DFT results

Calculations on a Ga atom (bonded to 4 O at 1.81 to 2.19 Å; 3.0 Å from the defect's centre; 4.3 Å into the β-Ga2O3 from the interface) at an O vacancy (charge +2; 3.1 Å into the β-Ga2O3 from the interface) in a stack of β-phase Ga2O3(-201) with an amorphous Al2O3 overlayer with HSE06 ΔSCF (remark: atoms' shifts narrowly missed their lab check; one small model of the interface; the glass has partly ordered) yield a ΔBE (Ga 2p, same atom, with defect minus without) of 1.18 eV.

Calculations on Co on La's site in hexagonal La2O3 (P-3m1) (charge -2, spin 1, about C1 symmetry, nucleus: La with 7 O at 2.36 to 2.74 Å and 1 Co at 3.08 Å, 3.08 Å from the atom with the most spin) with DD-PBE0 on HSE06 geometries yield a spin density integrated over the atom's Voronoi cell of -0.013 electrons.

Calculations on an O atom (neighbours In at 2.10 Å (which has 6 O), In at 2.15 Å (5 O), In at 2.29 Å (5 O), In at 2.42 Å (6 O)) in amorphous In-Zn oxide (In:Zn = 5:1) (defect-free, quenched sample 5) with HSE06 ΔSCF on r²SCAN geometries (remark: not checked against measurements; a learned potential made the glass) yield a XPS chemical shift ΔEb of the O 1s level relative to its mean in the defect-free film of 0.22 eV.

Calculations on the reaction SiHI2* → SiI2* + H* on Si-terminated Mo3Si(110) precovered with 11.8 Si per nm² (1.35 nm² cell) with rev-vdW-DF2 (remark: not checked against measurements; the surface itself rearranges; an adsorbed state may be short-lived) yield a reaction energy with each species adsorbed separately of -0.28 eV.

Calculations on a free-standing (001) slab of monoclinic (P21/c) ZrO2 with 6 cation layers (2×1, bare, 2 Lu for Zr and 1 O vacancy per cell (54 Å²), dopants in the cation layer just beneath the outermost one) with LDA on r²SCAN+rVV10 geometries (remark: the same calculation in r2SCAN+rVV10 missed its lab check; includes a move of the O vacancy to the surface; the doped film is only metastable with the dopants in the middle) yield a Lu segregation energy relative to the film center, negative when favorable of -0.372 eV per Lu.

Calculations on the etch step (*Ge)GeHCl2 + H(g) → *Ge• + GeH2Cl2(g) (H• breaking the last Ge-Ge back bond) on Ge(111) with one H on each top Ge atom (in-plane supercell area: 1.25 nm2) with RPBE//r²SCAN+rVV10 (remark: not checked against measurements; its electronic state is in doubt) yield a net reaction energy including product desorption, relative to the separated reactants of -1.71 eV.

With LC-ωPBE-D3(BJ)/SMD//B3LYP-D4, we obtain for HCl(aq) + In(OH)2(NHInCl2(H2O))(H2O)(aq) → In(OH)2(NH2)(H2O)(aq) + InCl3(H2O)(aq) (un-ionized molecules at 1 M in pure water, without explicit solvation) (remark: checked against only a few measurements) a free energy of reaction ΔGr (T = 25 °C) of -65.8 kJ/mol.

Calculations on the reaction Rh(C2H4)2(Cp)* → Rh(C2H4)2* + (Cp)* on Rh(100) with harmonic transition-state theory on rev-vdW-DF2 (remark: this method missed its lab check on barriers; an adsorbate's ring lies on the surface, and has nearly left its metal; the barrier may be too low, as DFT didn't follow the whole path) yield a decadic logarithm of the forward rate coefficient in s⁻¹ at 200 °C of 10.4, a decadic logarithm of the forward rate coefficient in s⁻¹ at 300 °C of 10.8 and a decadic logarithm of the forward rate coefficient in s⁻¹ at 400 °C of 11.1.

With DD-PBE0 on HSE06 geometries, we obtain for B on Ga's site next to Ga on As's site in zinc-blende GaAs (F-43m) (charge +1, spin 1/2, about Cs symmetry, nucleus: As with 4 Ga at 2.45 to 2.48 Å, 3.79 Å from the atom with the most spin, mean of 2 alike) (remark: probably depends on the cell's size) a ⁷⁵As nuclear quadrupole coupling constant of 30.5 MHz and a spin density integrated over the atom's Voronoi cell of 0.031 electrons.

Calculations on the etch step (*Si)(*SiH)2Si(OH) + OH(g) → (*SiH)2Si(OH)2 + *Si• (OH• breaking the Si-Si back bond) on Si(110) with one H on each top Si atom (in-plane supercell area: 1.25 nm2) with r²SCAN+rVV10 yield a ZPE(product) − ZPE(separated reactants) of 0.13 eV.

With detailed balance with unit sticking on RPBE//rev-vdW-DF2, we obtain for AlH(CH3)Cl adsorbed on the Al-terminated Ni2Al3(10-11) surface (remark: the same calculation in rev-vdW-DF2 missed its lab check on binding energies) a log10 of the thermal desorption rate constant k_des in s⁻¹ at 200 °C of -0.1, a log10 of the thermal desorption rate constant k_des in s⁻¹ at 300 °C of 2.9 and a log10 of the thermal desorption rate constant k_des in s⁻¹ at 400 °C of 5.0.

With hybrid DFT (HSE06), we obtain for H_i–Mg_Hf in ordered Hf0.5Zr0.5O2 (Pc) (N↑ − N↓ equivalent to 1 μB at q = -2 and 0 μB at q = -3) (remark: one charge is never the lowest (negative U); the pair isn't bound at some charges; such energies were too low in their lab check) an E_abs for electron photoemission to the conduction band from q = -3 (vertical) of 4.68 eV.

With optB86b-vdW on r²SCAN geometries, we obtain for Pd on N's site in NbN (P-6m2) (rich limits set by the pure elements or spontaneous vacancies, ignoring other compounds) (remark: not checked against measurements) a solution energy of Pd under Nb-rich conditions, relative to bulk Pd of 6.50 eV and a solution energy of Pd under N-rich conditions, relative to bulk Pd of 9.17 eV.

With DD-PBE0 on HSE06 geometries, we obtain for Mg_Hf–C_O in ferroelectric orthorhombic HfO2 (q = +1, S = 1/2, 3-fold coordinated O site with a mean Hf–O distance of 2.10 Å, approximate C1 symmetry) (remark: the electron may be partly the host's own) a summed spin population Σρ(C) of 0.57 electrons, a summed spin population Σρ(Hf) of 0.11 electrons, a summed spin population Σρ(Mg) of 0.02 electrons and a summed spin population Σρ(O) of 0.30 electrons.

With DFT (r2SCAN), we obtain for Ga at the Σ13 (320)[001] symmetric tilt grain boundary in fcc Cu (one impurity atom per 0.69 nm²) (remark: only its sign was checked against measurements) a Rice-Wang change in work of separation per solute atom, solute left in its as-cleaved position (negative if embrittling) of -0.25 eV and a Δ(2γ_int), solute left at its as-cleaved site of -0.06 J/m^2.

Calculations on V_Si–N_i in NiSi2 (Fm-3m) (in a hole beside the vacant site) with RPBE (remark: not checked against measurements; the real crystal may never be dilute in its defects) yield a formation energy relative to that of off-center N on Si's site of -0.25 eV, a formation energy relative to the most stable N site in the extreme Ni-rich limit, where a native defect has zero formation energy of 0.19 eV, a formation energy relative to the most stable N site in the extreme Si-rich limit, where a native defect has zero formation energy of 1.82 eV and a relative formation energy of N (most stable site = 0) at chemical potentials midway between the two limits of 0.83 eV.

Calculations on 2H-WSe2:Si (P63/mmc, [Si] = 6.7×10²⁰ cm⁻³, 2.08% of Se sites) (layered bulk crystal, periodic neutral dopants, pristine r2SCAN+rVV10 cell, no SOC) with r²SCAN on r²SCAN+rVV10 geometries (remark: not checked against measurements) yield a ΔE on doping of the lowest split VBM level of -0.070 eV, a spectral weight carried by the lowest component of the split valence band maximum of 87 %, a doping shift ΔEv of the second-lowest-energy component of the split VB edge of 0.783 eV and a spectral weight of the second-lowest sublevel of the split valence band edge of 12 %.

With DFT-PBEsol, we obtain for the band of the antisymmetric W-C stretch of C bonded to O and W (one mode per cell) at the reacting site after the step W(CO)6 → W(CO)5* + CO* on bare molybdenum (110) substrate (slab model with a cell area of 1.1 nm²) (remark: such values missed their lab check in r2SCAN+rVV10; the product may have lower forms) a harmonic vibrational frequency of 417 cm^-1.

Calculations on a Ga atom (bonded to 4 O; 3.60 Å from the defect) at an O vacancy with one H 2.7 Å away (charge -1; as H on metal; the missing O was bonded to 2 In and 1 Ga; the metals nearest to the vacant site are In at 1.5 Å, Ga at 1.7 Å, In at 2.9 Å, Zn at 3.2 Å and In at 3.3 Å) in amorphous InGaZnO_x (In/Ga/Zn molar ratio 3/1/1) with DFT (r2SCAN) (remark: not checked against measurements; a learned potential made the glass; metals trap two of the electrons, and in HSE06 such forms are almost never as stable as charge +1; includes a lasting rearrangement of the glass; without the cell's charged background, about 0.2 eV higher per unit of positive charge; with the core hole its sign may differ) yield a Ga 1s binding energy shift in the initial-state approximation, relative to the Ga mean in the pristine film of -0.06 eV and an initial-state Ga 1s core-level binding energy shift relative to the same atom in the defect-free structure of -0.03 eV.

Calculations on a vanadium substitutional on silicon in Si2N2O (Cmc2_1) (charge -2, spin 3/2, about C1 symmetry, nucleus: O with 1 Si at 1.57 Å and 1 V at 1.92 Å, 1.92 Å from the atom with the most spin) with r²SCAN on HSE06 geometries (remark: in a test radical the isotropic part was over 25% off the all-electron value) yield an a_iso(¹⁷O) of 2.01 MHz and a ¹⁷O dipolar hyperfine coupling T (A∥ = a_iso + 2T) of -1.16 MHz.

Calculations on the Co_2 cluster on α-cristobalite SiO2(101) (4.9 Si-H/nm²) (energetically preferred flat adsorption geometry) with r²SCAN+rVV10 (remark: the flat form may be barely stable, or a saddle) yield a r_min(Co-Co) within the cluster of 2.19 Å, a shortest distance to a surface H atom of 1.58 Å, an overall charge state of the cluster from Bader charge analysis of 0.09 e, a net spin magnetization of the cluster by Hirshfeld partitioning of 4.0 μ_B and an adhesion energy of the cluster to the support, without cluster relaxation energy (positive = attractive) of 1.18 eV.

With RPBE//rev-vdW-DF2, we obtain for the reaction Ru(dmbd)(CO)3* → Ru(CH3C(CH)C(CH2)CH3)(CO)3* + H* on Al/Ru-terminated RuAl(110) (dmbd: 2,3-dimethylbutadiene) (remark: this method puts whole depositions too far uphill) a reaction energy with each species adsorbed separately of -1.02 eV.

With r²SCAN+rVV10, we obtain for Mg+Zr co-substituted rocksalt Al0.75Sc0.25N (cation-site fractions: 4.17% Mg, 4.17% Zr) (0 GPa, Al32Sc12Zr2Mg2N48 quasirandom supercell, single configuration) (remark: not checked against measurements) a cell parameter a of 4.211 Å.

With r²SCAN+rVV10, we obtain for a rearranged form of hydroxylated tetragonal SrTiO3(001), SrO-ended, with OH that bridge two Sr and lattice OH, after replacing 5.0 OH per nm² by Br (1.21 nm² cell) (remark: a rebuilt layer, which a real surface needn't reach) a broken backbonds per supercell of 4.

Calculations on Ti_Si–N_C in 4H-SiC (4H polytype, charge +1, on the C site with 4 Si at 1.88 to 1.90 Å and the Si site with 4 C at 1.88 to 1.89 Å, atom: C with 3 Si at 1.87 to 1.88 Å and 1 Ti at 1.98 Å, 2.0 Å from the defect) with DFT (r2SCAN) yield a ground-state Bader charge of C of -2.47 e and a defect-induced change in the Bader charge on carbon of 0.26 e.

Calculations on F diffusion along the coincidence interface of Rh(111) with N-terminated wurtzite AlN(000-1) (matched at 4:3 surface cells, rotated by 30°, AlN strained by -0.1% and -0.1%) with DFT-PBEsol (remark: the same calculation in r2SCAN missed its lab check; an idealized interface) yield a migration energy of the substitutional fluorine–rhodium vacancy complex along [-101] of 1.75 eV and a migration energy of the substitutional fluorine–rhodium vacancy complex along [1-21] of 1.75 eV.

Calculations on breakdown of CH2CNCCH already adsorbed on Co/Si-terminated CoSi2(110) into CHCN* and CH2C* with RPBE//rev-vdW-DF2 (remark: not checked against measurements) yield a reaction energy with each species adsorbed separately of 0.11 eV.

With r²SCAN with half a core hole, we obtain for an O atom (neighbours Zn at 1.98 Å (which has 4 O), In at 2.05 Å (4 O), In at 2.07 Å (5 O); 2.35 Å from the defect) at an O vacancy (charge +2; the missing O was bonded to 2 In and 2 Zn; nearest metals In at 2.4 Å, In at 2.5 Å, Zn at 2.6 Å, Zn at 2.6 Å and Zn at 3.4 Å) in amorphous oxide of In and Zn in the atomic ratio 1:5 (remark: such values missed their lab check; a learned potential made the glass) a chemical shift of the O K absorption edge onset vs. the same atom with the defect absent of 0.02 eV and an O K-edge XANES centroid shift (same atom, with defect minus without) of -0.14 eV.

Calculations on a Ga atom (bonded to 5 O; to 4 O without the defect; 3.72 Å from the defect) at interstitial H (charge -1; as H on metal; nearest metals Ga at 1.5 Å, Ga at 2.6 Å, Ga at 3.4 Å, Ga at 3.4 Å and Ga at 3.5 Å) in amorphous Ga2O3 (a-Ga2O3) with DFT (r2SCAN) (remark: not checked against measurements; a learned potential made the glass; usually not the lowest form at this charge; without the cell's charged background, about 0.2 eV higher per unit of positive charge; with the core hole its sign may differ) yield a Ga 1s binding energy shift in the initial-state approximation, relative to the Ga mean in the pristine film of -0.11 eV and an initial-state Ga 1s core-level binding energy shift relative to the same atom in the defect-free structure of -0.15 eV.

With PBEsol on r²SCAN geometries, we obtain for silver diffusing by the vacancy mechanism in TiSi2 (Cmcm) (on the Si site, paired with a V_Si, axes a < c < b) (remark: the same calculation in r2SCAN missed its lab check) an Ea for diffusion at constant cv of 0.90 eV.

With LC-ωPBE-D3(BJ)/SMD//B3LYP-D4 with no outer waters and a literature proton hydration energy, we obtain for the dissociation step [Sn(C6H5O2)(H2O)2]⁺ = [Sn(C6H4O2)(H2O)2] + H⁺ (aqueous) (ligand, in any protonation state: catecholate) (remark: the same calculation in ωB97M-V/SMD missed its lab check; the method's mean absolute error on like measurements is 4.1 log units) a pK_a at 25 °C of 0.4.

Calculations on an In atom (bonded to 6 O; to 5 O without the defect; 3.54 Å from the defect) at an O vacancy (charge 0; the missing O was bonded to 2 In, 1 Ga and 1 Zn; nearest metals Zn at 1.6 Å, Ga at 1.7 Å, In at 2.4 Å, In at 2.6 Å and In at 3.5 Å) in amorphous InGaZnO_x (In/Ga/Zn molar ratio 2/3/1) with DFT (r2SCAN) (remark: such values missed their lab check, which had only other elements; a learned potential made the glass; the sign means little, as η is near 1) yield a ¹¹⁵In quadrupole coupling C_Q (eQV_zz/h) of 257 MHz and an EFG asymmetry parameter η of 0.98.